When SnPt₂STe₄Se (Cm, #8) is calculated with r2SCAN+D3(BJ), the distance from tellurium to the closest atom in its first coordination shell is 2.658 Å and the d$_{max}$ from Te to its first coordination shell is 3.496 Å.
We ran hybrid DFT (HSE06) on monoclinic Ag$_2$CdSe$_3$SiTe (Cm, No. 8) and found that its distance from tellurium to the closest atom in its first coordination shell is 2.517 Å and its d$_{max}$ from Te to its first coordination shell is 2.831 Å.
We ran r2SCAN+D3(BJ) on monoclinic SeTe (C2/m, No. 12) and found that its distance from tellurium to the closest atom in its first coordination shell is 2.842 Å and its d$_{max}$ from Te to its first coordination shell is 2.980 Å.
We ran DFT (r2SCAN) on monoclinic Cd$_6$S$_2$SeTe$_3$ (Cm, No. 8) and found that its distance from tellurium to the closest atom in its first coordination shell is 2.787 Å and its d$_{max}$ from Te to its first coordination shell is 2.870 Å.
When monoclinic Cd$_6$S$_2$Se$_3$Te (Pm, No. 6) is calculated with DFT (r2SCAN), the distance from tellurium to the closest atom in its first coordination shell is 2.782 Å and the d$_{max}$ from Te to its first coordination shell is 2.803 Å.
When monoclinic MoTe$_6$V$_2$ (C2/m, No. 12) is calculated with r2SCAN+D3(BJ), the distance from tellurium to the closest atom in its first coordination shell is 2.542 Å and the d$_{max}$ from Te to its first coordination shell is 2.826 Å.
When monoclinic Te$_3$Ti (P2$_1$/m, No. 11) is calculated with r2SCAN+D3(BJ), the distance from tellurium to the closest atom in its first coordination shell is 2.800 Å and the d$_{max}$ from Te to its first coordination shell is 3.276 Å.
We ran DFT (r2SCAN) on monoclinic GaIn$_3$S$_4$Te$_2$ (Cm, No. 8) and found that its distance from tellurium to the closest atom in its first coordination shell is 2.646 Å and its d$_{max}$ from Te to its first coordination shell is 2.782 Å.